{"formula": "C2N2S2", "sg": "P212121", "xc": "PET-OMat-S+D3(BJ) (machine-learned potential)", "mean atomic volume [Å^3/atom]": 19.0}
{"formula": "Hg2Cd3S4Te", "sg": "R3m", "xc": "SOGGA", "mean atomic volume [Å^3/atom]": 26.4}